When interstitial Nb in amorphous Ru<sub>37</sub>Ta<sub>37</sub>N<sub>26</sub> (relaxed from the largest voids, mean over sites) is calculated with PBEsol on r²SCAN geometries (remark: not checked against measurements; a learned potential made the glass), the solution energy (against bulk Nb) is -0.19 eV.
We ran PBEsol on r²SCAN geometries on Re<sub>i</sub> in Ta<sub>2</sub>AlC in P6<sub>3</sub>/mmc, hexagonal (remark: not checked against measurements) and found that its solution energy (against bulk Re) is 2.36 eV.
We ran PBEsol on r²SCAN geometries on interstitial Co in amorphous Sc<sub>2</sub>O<sub>3</sub> (charge 0, mean over cells' lowest sites) (remark: not checked against measurements; a learned potential made the glass) and found that its solution energy (against bulk Co) is 2.19 eV and its solution energy (against a free Co atom) is -3.63 eV.
When an extra Rb atom in porous organosilicate dielectric (SiCOH) with 2 CH3 : 3 Si (charge 0, mean over cells' lowest sites) is calculated with HSE06 on r²SCAN geometries (remark: not checked against measurements; the glass is a bond-switching model; charge or spin leaves the guest in some cells; an electronic state is unsure), the solution energy (against a free Rb atom) is -0.18 eV.
We ran PBEsol on r²SCAN geometries on interstitial Na in W2C in P-31m (remark: not checked against measurements) and found that its solution energy (against bulk Na) is 6.49 eV.
We ran RPBE on r²SCAN geometries on an extra Be atom in amorphous Ru50Ti50 (relaxed from the largest voids, mean over sites) (remark: not checked against measurements; a learned potential made the glass; the glass settled further at some sites) and found that its solution energy (against bulk Be) is -0.08 eV and its solution energy at the easiest hop's saddle (against bulk Be) is 0.68 eV.
We ran optB86b-vdW on r²SCAN geometries on Au<sub>Pd</sub> in Pd<sub>2</sub>Si in P-62m, hexagonal (the lowest of the inequivalent sites, rich limits set by the pure elements or spontaneous vacancies, ignoring other compounds) (remark: not checked against measurements) and found that its solution energy (Pd-rich, Au from bulk Au) is 0.89 eV and its solution energy (Si-rich, Au from bulk Au) is -0.12 eV.
We ran r2SCAN on an extra Cd atom in porous organosilicate glass (SiCOH) with two methyl groups to three Si (charge 0, mean over cells' lowest sites) (remark: not checked against measurements; the glass is a bond-switching model) and found that its solution energy (against bulk Cd) is 0.96 eV and its solution energy (against a free Cd atom) is -0.11 eV.
We ran PBEsol on rescaled r²SCAN geometries on interstitial N in Mo3Si in Pm-3n (most stable site, N next to 1 Si and 2 Mo, N taken from N2 gas) (remark: not checked against measurements) and found that its solution energy (without zero-point energy) is 2.14 eV and its solution energy (with zero-point energy from r2SCAN) is 2.18 eV.
We ran r²SCAN on r²SCAN+rVV10 geometries on one NO molecule in a-SiO<sub>2</sub> with OH:Si = 1:6 (Si<sub>36</sub>O<sub>75</sub>H<sub>6</sub> cell) (at one cell's lowest site, centred 3.14 Å from the nearest atom of the undisturbed glass, closest contact N to H 2.10 Å) (remark: not checked against measurements; the glass is a bond-switching model; the search can miss sites where the gas takes an electron or reacts) and found that its solution energy (from the free gas, negative if bound) is -0.17 eV.
When an extra Ni atom in amorphous GeO2 (charge +2, Fermi level at mid-gap, mean over cells' lowest sites) is calculated with DD-PBE0 on r²SCAN geometries (remark: not checked against measurements; a learned potential made the glass), the solution energy (against a free Ni atom) is -4.85 eV.
When Zr on Rh's site in RhAl in Pm-3m (rich limits set by the pure elements or spontaneous vacancies, ignoring other compounds) is calculated with optB86b-vdW on r²SCAN geometries (remark: not checked against measurements; may not be converged with the cell's size), the solution energy (Rh-rich, Zr from bulk Zr) is 2.99 eV and the solution energy (Al-rich, Zr from bulk Zr) is 1.26 eV.
When Zr<sub>Nb</sub> in Nb<sub>2</sub>N in P-31m, trigonal is calculated with r2SCAN (remark: not checked against measurements), the solution energy (against bulk Zr and bulk Nb) is -0.57 eV.
When La<sub>Zr</sub> in ZrB<sub>2</sub> in P6/mmm, hexagonal (rich limits set by the pure elements or spontaneous vacancies, ignoring other compounds) is calculated with optB86b-vdW on r²SCAN geometries (remark: not checked against measurements; may not be converged with the cell's size), the solution energy (Zr-rich, La from bulk La) is 4.09 eV and the solution energy (B-rich, La from bulk La) is 0.93 eV.
When K on Ni's site in Ni2Al3 in P-3m1 is calculated with RPBE on r²SCAN geometries (remark: not checked against measurements), the solution energy (against bulk K and bulk Ni) is 6.43 eV.
When B<sub>i</sub> in Ta in Im-3m, cubic (most stable site, B next to 6 Ta, B taken from B2H6 with release of H2) is calculated with RPBE on rescaled r²SCAN geometries (remark: the same calculation in r2SCAN missed its lab check on heats of solution), the solution energy (without zero-point energy) is 0.12 eV and the solution energy (with zero-point energy from r2SCAN) is -0.18 eV.
We ran r²SCAN+rVV10 on rescaled r²SCAN geometries on one C atom captured by the B monovacancy in HfB<sub>2</sub> in P6/mmm, hexagonal (C next to 3 B, including the vacancy's formation, C taken from CH4 with release of H2, removed B referred to the pure element) (remark: not checked against measurements) and found that its solution energy (without zero-point energy) is 3.28 eV and its solution energy (with zero-point energy from r2SCAN) is 2.71 eV.
We ran RPBE on r²SCAN geometries on Sb<sub>i</sub> in WC in P-6m2, hexagonal (remark: not checked against measurements; it pushes an atom of C off its site) and found that its solution energy (against bulk Sb) is 12.64 eV.
When interstitial Pd in amorphous W<sub>2</sub>C (relaxed from the largest voids, mean over sites) is calculated with PBEsol on r²SCAN geometries (remark: not checked against measurements; a learned potential made the glass; the glass settled further at some sites; an estimate, as the glass settled further at some sites), the solution energy (against bulk Pd) is 0.68 eV.
We ran RPBE on rescaled r²SCAN geometries on He<sub>i</sub> in IrO<sub>2</sub> in P4<sub>2</sub>/mnm, tetragonal (most stable site, He next to 6 O and 2 Ir, He taken from He gas) (remark: not checked against measurements) and found that its solution energy (without zero-point energy) is 2.25 eV and its solution energy (with zero-point energy from r2SCAN) is 2.36 eV.
When Zn on Au's site in AuAl2 in Fm-3m (rich limits set by the pure elements or spontaneous vacancies, ignoring other compounds) is calculated with RPBE on r²SCAN geometries (remark: not checked against measurements), the solution energy (Au-rich, Zn from bulk Zn) is 1.46 eV and the solution energy (Al-rich, Zn from bulk Zn) is 0.21 eV.
When C<sub>i</sub> in Zr in P6<sub>3</sub>/mmc, hexagonal (most stable site, C next to 6 Zr, C taken from CH4 with release of H2) is calculated with RPBE on rescaled r²SCAN geometries (remark: the same calculation in r2SCAN missed its lab check on heats of solution), the solution energy (without zero-point energy) is -0.32 eV and the solution energy (with zero-point energy from r2SCAN) is -0.87 eV.
We ran RPBE on r²SCAN geometries on interstitial Nb in amorphous Hf<sub>41</sub>Si<sub>11</sub>N<sub>48</sub> (relaxed from the largest voids, mean over sites) (remark: not checked against measurements; a learned potential made the glass) and found that its solution energy (against bulk Nb) is 0.98 eV.
We ran optB86b-vdW on r²SCAN geometries on Ir<sub>i</sub> in ZrN in Fm-3m, cubic (remark: not checked against measurements; it pushes an atom of N off its site) and found that its solution energy (against bulk Ir) is 8.66 eV.